gas-phase ion-pair formation e⁻ + YCl3(NMe3) → YCl3⁻ + NMe3⁺ + e⁻; ωB97M-V//ωB97X-D3(BJ) (remark: not checked against measurements); thermochemical threshold energy at 0 K 8.02 eV
clean α-Al2O3(1-102), C atom (bonded to H and 2 C) of intact adsorbed acetylacetone (enol), adsorbed at an areal density of 0.82/nm²; HSE06 ΔSCF on r²SCAN+rVV10 geometries (remark: at best metastable, as a reacted form is lower); core-level C 1s binding energy (from the vacuum level of the adsorbate-free surface, calibrated to one measured line) 290.93 eV
rs-AlN with 8.33 cation% Be and 8.33 cation% Si, fully relaxed Al40Be4Si4N48 supercell, one special quasi-random structure; HSE06 on r²SCAN+rVV10 geometries (remark: not checked against measurements); highest filled level relative to the wurtzite phase's (aligned at the anions) 0.56 eV; lowest empty level relative to the wurtzite phase's (aligned at the anions) 0.52 eV
bare RuO2(110), reaction N2H4 → NHNH2* + H* (dissociative adsorption), 1.18 nm² cell; r²SCAN+rVV10 (remark: this method missed its lab check on barriers; r2SCAN+rVV10's magnetism here may be an artefact); activation barrier (from the adsorbed state) 0.37 eV; transition-state energy (relative to the separated reactants) -2.20 eV; reverse barrier 0.32 eV
N2H4 on Cl-precovered Ru(0001) (5.9 Cl/nm²), in-plane cell area 1.02 nm²; rev-vdW-DF2; shortest bond from adsorbate N to surface Ru 2.17 Å; longest N-H bond length within the adsorbate 1.04 Å; N-N bond length within the adsorbate 1.47 Å
cassiterite (SnO2), F-for-O substitution complexed with an Al-for-Sn substitution, charge +1, spin 1/2, about Cs symmetry, nucleus: O with 1 Al at 1.93 Å and 2 Sn at 2.09 to 2.11 Å, 2.66 Å from the atom with the most spin, mean of 2 alike; HSE06; isotropic ¹⁷O hyperfine coupling a -8.16 MHz; axial ¹⁷O hyperfine coupling b (A∥ = a + 2b) -8.63 MHz; quadrupole coupling eQVzz/h of ¹⁷O 5.88 MHz; field-gradient asymmetry η 0.10; net spin on the atom (in its Voronoi cell) 0.048 electrons; net s spin on the atom (in its PAW sphere) 0.001 electrons
HF-induced splitting of Al(NH2)2(NH3)-NHAl(NH2)2(NH3) (AlN model cluster) at its Al–N bond with H3O⁺ as co-reactant under aqueous conditions, via initial addition of the incoming ligand to the metal, 1 M etchant as a preformed complex, 3 added explicit waters; ωB97M-V/SMD//B3LYP-D4 (remark: this method missed its lab check; includes the metal's uptake of water; the metal may hold too few waters; forms with a further bridge, which can be much lower, were left out); electronic energy of the reactant complex relative to the separated reactants -548.6 kJ/mol; electronic energy of the first transition state relative to the separated reactants (Al-F forms) -505.1 kJ/mol; electronic energy of the intermediate relative to the separated reactants (with the bond whole and a new group other than water on the metal) -576.4 kJ/mol; electronic energy of the second transition state relative to the separated reactants (Al-N breaks) -496.4 kJ/mol; electronic energy of the product complex relative to the separated reactants -605.7 kJ/mol
NiSi2/HfO2/NiSi2 capacitor (polar Pca2_1 (001) film, (110) electrodes, short-circuited), 8 cation planes thick, fluorite-type NiSi2 strained to fit the film, abrupt single-domain model, polarization counted from cubic fluorite, polarized from bottom to top, with one O moved from the film's outermost layer into the electrode at the bottom interface, one per 79 Å², neutral cell, planes counted from the interface that the polarization points away from; r²SCAN+rVV10 (remark: not checked against measurements); mean cation Bader charge in cation plane 1 2.50 e; mean cation Bader charge in cation plane 2 2.65 e; mean cation Bader charge in cation plane 3 2.65 e; mean cation Bader charge in cation plane 4 2.65 e; mean cation Bader charge in cation plane 5 2.65 e; mean cation Bader charge in cation plane 6 2.66 e
surface step Ir(C2H4)2(acac)* → Ir(C2H4)2* + acac* on the Ir(100) surface, acac: acetylacetonate; rev-vdW-DF2 (remark: this method puts whole depositions too far uphill; a bond is so stretched that an adsorbate may be little more than its pieces); reaction energy (each species adsorbed separately) -1.17 eV
AlH(CH3)2* → AlH(CH3)* + CH3* on CH2CHCH2-precovered (3.3 nm⁻²) Al/Co-terminated CoAl(110), in-plane cell area 0.91 nm²; rev-vdW-DF2 (remark: the saddle has no imaginary mode on a rigid slab; the barrier may be too low, as DFT didn't follow the whole path); Al-C distance in the transition state (breaking bond) 2.86 Å; net Bader charge on the adsorbate in the transition state 0.01 e; zero-point correction to the forward barrier -0.01 eV
3C-SiC in F-43m, B on Si's site next to B on Si's site, 3C polytype, charge -1, spin 1/2, about Cs symmetry, nucleus: C with 1 B at 1.65 Å and 3 Si at 1.90 to 1.91 Å, 3.14 Å from the atom with the most spin, mean of 2 alike; PBEsol on HSE06 geometries; isotropic ¹³C hyperfine coupling a 6.97 MHz; axial ¹³C hyperfine coupling b (A∥ = a + 2b) 3.40 MHz; net spin on the atom (in its Voronoi cell) 0.031 electrons
cubic BAs in F-43m, interstitial Mo, neutral, 1e20 defects/cm³; HSE06 (partly with r²SCAN force constants) + T-matrix and Boltzmann transport (remark: the same calculation in r2SCAN missed its lab check; from a small supercell, whose images affect the defect strongly); lattice thermal conductivity at 300 K (free paths limited by boundaries to 20 nm) 13.9 W/(m K); lattice thermal conductivity at 300 K (free paths limited by boundaries to 100 nm) 26.9 W/(m K); lattice thermal conductivity at 300 K (free paths limited by boundaries to 1000 nm) 42.5 W/(m K)
reaction 5 Ti(N(CH3)2)4(g) + 3 SiH4(g) → Ti5Si3(s) + 20 CH3NCH2(g) + 16 H2(g); rev-vdW-DF2 (remark: this method missed its lab check, putting depositions too far uphill); electronic reaction energy 26.29 eV; reaction free energy with each gas at 1 bar (200 °C) 4.45 eV; reaction free energy with each gas at 1 bar (300 °C) 0.64 eV; reaction free energy with each gas at 1 bar (400 °C) -3.21 eV
amorphous Ga-Zn oxide (Ga:Zn = 1:5), Zn atom (neighbours O at 1.96, 1.96, 2.00 and 2.17 Å; nearest metal Zn at 2.77 Å), defect-free, quenched sample 7; r2SCAN (remark: not checked against measurements; a learned potential made the glass); initial-state Zn 1s binding-energy shift (relative to its element's mean in the defect-free film) 0.08 eV
missing aluminum atom near the interface of Al0.25Ga0.75N coherently grown on GaN(0001), 3.5 Å into the Al0.25Ga0.75N from interface 2, the N face, (000-1), of GaN against Al0.25Ga0.75N, at a site bonded to 4 N, Fermi level at the VBM of GaN, against fcc Al; HSE06 (remark: one site in one model; the defect moves or rebonds away from this site; a hybrid's energy for a metal is a doubtful reference; not checked against measurements); formation energy (charge +4) 7.21 eV; formation energy (charge +3) 7.23 eV; formation energy (charge +2) 8.09 eV
amorphous Zr2Al2O7 network, one Kr atom, at the top of the barrier in one periodic cell's bottleneck, closest contact 2.59 Å between Kr of the gas and O of the glass, opening centred 0.89 Å from the nearest atom of the undisturbed structure; r²SCAN+rVV10 (remark: a learned potential made the glass; bonds of the glass change; the gas only turns or shifts at the saddle; a lower path may be missing); Bader charge of Kr 0.02 e; largest displacement of an atom of the glass 1.79 Å; strain energy of the glass 4.55 eV; strain energy that stays once the gas is removed 1.14 eV